Calculated properties

With HISS, we obtain for Hf on Al's site next to interstitial H in alpha-Al2O3 [R-3c] (net spin 0 μB at charge 0 and 1 μB at charge -1) a configuration coordinate displacement ΔQ for the 0/-1 transition of 1.06 amu^½ Å and a maximum displacement of any atom between the q = 0 and q = -1 geometries of 0.09 angstrom.
With HSE06 hybrid DFT, we obtain for the hydrogen interstitial adjacent to a carbon vacancy defect (H_{i}–Vac_{C}) in 4H-carborundum (on the hexagonal site of C, net spin 0 μB at charge +3 and 1 μB at charge +2, in a metastable form at charge +3) (remark: one charge is never the lowest (negative U)) a configuration coordinate displacement ΔQ for the +3/+2 transition of 1.40 amu^½ Å and a maximum displacement of any atom between the q = +3 and q = +2 geometries of 0.71 angstrom.
With r2SCAN meta-GGA, we obtain for carbon replacing oxygen (CO) in baddeleyite (zirconium(IV) oxide) (on the O site with 3 Zr neighbours at a mean 2.09 Å, net spin 1 μB at charge +3 and 2 μB at charge +2) (remark: it has rearranged away from the named sites; one charge is never the lowest (negative U); the spin is unsure) a configuration coordinate displacement ΔQ for the +3/+2 transition of 5.82 amu^½ Å and a maximum displacement of any atom between the q = +3 and q = +2 geometries of 1.00 angstrom.
With DD-r²SCAN, we obtain for Ge on Si's site next to Zr on Si's site in α-quartz SiO2 [P3221] (net spin 0 μB at charge 0 and 1 μB at charge -1) (remark: the same atoms are lower as another defect; the pair isn't bound at some charges) a configuration coordinate displacement ΔQ for the 0/-1 transition of 9.44 amu^½ Å and a maximum displacement of any atom between the q = 0 and q = -1 geometries of 0.83 angstrom.